## single Ni adatom on the Ir(100) surface
r²SCAN+rVV10 results
remark: this method missed its lab check on metal adatoms; functionals disagree on its spin
atomic adsorption energy with respect to the isolated atom (negative means binding): -4.918 eV

## bare ($\bar{1}$11) surface of the monoclinic polymorph of ZrO$_{2}$, ordered monolayer of the phosphonic acid C6H2F5O3P (R-PO(OH)2 → RPO3H* + H*, R = pentafluorophenyl, H* on a surface anion), 3.38 molecules/nm², 3 per cell
rev-vdW-DF2 results
remark: this kind of calculation missed its lab check; such tilts were far too large; protons moved, so the layer isn't quite the equation's product
avg. tail tilt vs. surface normal: 32 degrees